At the optB88-vdW//rev-vdW-DF2 level, the decomposition of surface-bound CH3CH(CH3)OH to surface-bound CH3CH(CH2)OH and H on Mo(110) with 10.7 coadsorbed CO per nm² (1.12 nm² cell) (remark: the same calculation in rev-vdW-DF2 missed its lab check on clean surfaces' barriers; it binds differently on the clean surface) shows a change in transition-state energy from the clean surface, with both energies relative to the gas of 1.16 eV.

According to r2SCAN+rVV10//rev-vdW-DF2, CH3CH2I(ad) → C2H5(ad) + I(ad) on EtCp/Ru(0001) (EtCp precoverage 1.9 × 10¹⁴ cm⁻²) (1.59 nm² cell) (remark: the same calculation in rev-vdW-DF2 missed its lab check on clean surfaces' barriers; the clean surface's cell may differ in width; further bonds break past the saddle) has a change in transition-state energy from the clean surface, with both energies relative to the gas of 0.31 eV.

According to RPBE//rev-vdW-DF2, decomposition of SiCl4* to SiCl3* + Cl* on Ni/Si-terminated NiSi(111) preloaded with 1.9 (Cp)/nm² (1.54 nm² cell) (remark: the saddle is mainly another motion than the bond's breaking; the clean surface's cell may differ in width) has a change in transition-state energy from the clean surface, with both energies relative to the gas of 0.02 eV.

According to RPBE//rev-vdW-DF2, the reaction SiCl2* → SiCl* + Cl* on Co/Si-terminated CoSi(100) precovered with 10.2 O per nm² (1.17 nm² cell) (remark: the saddle has no imaginary mode on a rigid slab; the surface itself rearranges; counts from the reactant's rearranged layer; may include a further rebuilding of the surface; the top lies below the separated reactants or products) has a change in transition-state energy from the clean surface, with both energies relative to the gas of 0.17 eV.

At the rev-vdW-DF2 level, the reaction Ti(N(CH3)2)3(Cp)* → Ti(N(CH3)2)3* + (Cp)* on Si-terminated C54-TiSi2(111) precovered with 7.7 CH3 per nm² (1.82 nm² cell) (remark: this method missed its lab check on clean surfaces' barriers; the surface itself rearranges; only an estimate, as no saddle converged; it binds differently on the clean surface) shows a change in transition-state energy from the clean surface, with both energies relative to the gas of 1.58 eV.

At the optB88-vdW//rev-vdW-DF2 level, the elementary step TaF5* → TaF4* + F* on Al3Ta(110) (Al termination) with CH3CH(CH2)CH3 pre-adsorbed at 3.6 per nm² (1.4 nm² cell) (remark: the same calculation in rev-vdW-DF2 missed its lab check on clean surfaces' barriers; the layer rearranges into a higher form than its reference, and a lower one may exist) shows a change in transition-state energy from the clean surface, with both energies relative to the gas of 0.95 eV.

According to r2SCAN+rVV10//rev-vdW-DF2, the reaction SiH3Cl* → SiH2Cl* + H* on Ru/Si-terminated CsCl-type RuSi(110) precovered with 14.4 Si per nm² (0.97 nm² cell) (remark: the same calculation in rev-vdW-DF2 missed its lab check on clean surfaces' barriers; it binds differently on the clean surface) has a change in transition-state energy from the clean surface, with both energies relative to the gas of 1.88 eV.

At the r2SCAN+rVV10//rev-vdW-DF2 level, the elementary step Ta(CH3)3Cl2* → Ta(CH3)3Cl* + Cl* on TaSi2(10-12) (Si termination) with N(CH3)2 pre-adsorbed at 3.9 per nm² (1.53 nm² cell) (remark: the same calculation in rev-vdW-DF2 missed its lab check on clean surfaces' barriers; it binds differently on the clean surface) shows a change in transition-state energy from the clean surface, with both energies relative to the gas of 1.77 eV.

At the optB88-vdW//rev-vdW-DF2 level, the reaction HCOOH* → HCOO* + H* on Rh(211) precovered with 1.7 acac per nm² (1.78 nm² cell, acac: acetylacetonate) (remark: the same calculation in rev-vdW-DF2 missed its lab check on clean surfaces' barriers; the clean surface's cell may differ in width) shows a change in transition-state energy from the clean surface, with both energies relative to the gas of -0.06 eV.

At the r2SCAN+rVV10//rev-vdW-DF2 level, the reaction SiH3CH3* → CH3* + SiH3* on Si-terminated NiSi2(111) precovered with 5.2 CH3 per nm² (1.15 nm² cell) (remark: the same calculation in rev-vdW-DF2 missed its lab check on clean surfaces' barriers; it binds differently on the clean surface) shows a change in transition-state energy from the clean surface, with both energies relative to the gas of 0.24 eV.

At the rev-vdW-DF2 level, SiH3N(CH3)2* → N(CH3)2* + SiH3* on Nb-precovered, Si-terminated NbSi2(10-12) (16.9 Nb/nm²) (1.53 nm² cell) (remark: this method missed its lab check on clean surfaces' barriers; the surface itself rearranges; counts from the reactant's rearranged layer; the layer is metastable; only an estimate, as no saddle converged; the clean surface's value is doubtful) shows a change in transition-state energy from the clean surface, with both energies relative to the gas of -1.67 eV.

At the RPBE//rev-vdW-DF2 level, the reaction SiH3CH3* → SiH2CH3* + H* on Si-terminated PtSi(011) (axes b < a < c) precovered with 15.8 Si per nm² (1.58 nm² cell) (remark: the surface itself rearranges; the search may have missed a lower arrangement of the layer; it binds differently on the clean surface) shows a change in transition-state energy from the clean surface, with both energies relative to the gas of 0.45 eV.

According to optB88-vdW//rev-vdW-DF2, the reaction ScCp2Cl* → ScCp2* + Cl* on Al/Sc-terminated Al3Sc(111) precovered with 3.4 CH3CH(CH2)CH3 per nm² (2.03 nm² cell) (remark: the same calculation in rev-vdW-DF2 missed its lab check on clean surfaces' barriers; the barrier may be too high, as the path starts above the reactants' lowest state; it binds differently on the clean surface) has a change in transition-state energy from the clean surface, with both energies relative to the gas of 1.93 eV.

According to optB88-vdW//rev-vdW-DF2, MoCl4(ads) → MoCl3(ads) + Cl(ads) on tetragonal MoSi2(112) (Si termination, Si precoverage 16.9 nm⁻²) (1.24 nm² cell) (remark: the same calculation in rev-vdW-DF2 missed its lab check on clean surfaces' barriers; the layer has a lower arrangement that the search missed; the surface itself rearranges; counts from the reactant's rearranged layer; the barrier may be too low, as DFT didn't follow the whole path; the clean surface's value is doubtful) has a change in transition-state energy from the clean surface, with both energies relative to the gas of -0.05 eV.

At the r2SCAN+rVV10//rev-vdW-DF2 level, the reaction Mo(CH3NCH2)* → Mo* + CH3NCH2* on Si-terminated Mo3Si(110) precovered with 17.7 Si per nm² (1.35 nm² cell) (remark: the same calculation in rev-vdW-DF2 missed its lab check on clean surfaces' barriers; the barrier may be too high, as the path starts above the reactants' lowest state; the search may have missed a lower arrangement of the layer; only an estimate, as no saddle converged) shows a change in transition-state energy from the clean surface, with both energies relative to the gas of -0.26 eV.

According to r2SCAN+rVV10//rev-vdW-DF2, O transfer from adsorbed HCOOH to the surface, leaving adsorbed CHOH, on Ir(111) already bearing 1.9 MeCp ligands per square nanometer (1.61 nm² cell) (remark: the same calculation in rev-vdW-DF2 missed its lab check on clean surfaces' barriers; the clean surface's cell may differ in width) has a change in transition-state energy from the clean surface, with both energies relative to the gas of -0.05 eV.

According to r2SCAN+rVV10//rev-vdW-DF2, the reaction Co(tmeda)Cl2* → Co(tmeda)Cl* + Cl* on Si-terminated CoSi2(111) precovered with 8.1 Cl per nm² (1.49 nm² cell, tmeda: tetramethylethylenediamine) (remark: the same calculation in rev-vdW-DF2 missed its lab check on clean surfaces' barriers; the barrier may be far too high, as the path may not begin at the reactant's lowest pose; the surface itself rearranges; the clean surface was searched harder than the layer; only an estimate, as no saddle converged; it binds differently on the clean surface) has a change in transition-state energy from the clean surface, with both energies relative to the gas of 3.43 eV.

According to rev-vdW-DF2, the reaction Al(CH3CH(CH2)CH3)3* → Al(CH3CH(CH2)CH3)2* + CH3CH(CH2)CH3* on Al/Ni-terminated NiAl(110) precovered with 1.8 CH3CH(CH2)CH3 per nm² (1.64 nm² cell) (remark: this method missed its lab check on clean surfaces' barriers; the clean surface's value is doubtful) has a change in transition-state energy from the clean surface, with both energies relative to the gas of -0.08 eV.

At the r2SCAN+rVV10//rev-vdW-DF2 level, the reaction SiH3Cl* → SiH3* + Cl* on Si-terminated tetragonal WSi2(112) precovered with 6.4 Br per nm² (1.24 nm² cell) (remark: the same calculation in rev-vdW-DF2 missed its lab check on clean surfaces' barriers; the layer has a lower arrangement that the search missed; the surface itself rearranges; the layer rearranges into a higher form than its reference, and a lower one may exist; it binds differently on the clean surface) shows a change in transition-state energy from the clean surface, with both energies relative to the gas of 1.47 eV.